DFT results

gas-phase dissociation MgCl(NEtMe)⁺ → Mg(NEtMe) + Cl⁺ by ωB97M-V//ωB97X-D3(BJ) (remark: not checked against measurements) → dissociation energy at 0 K 10.50 eV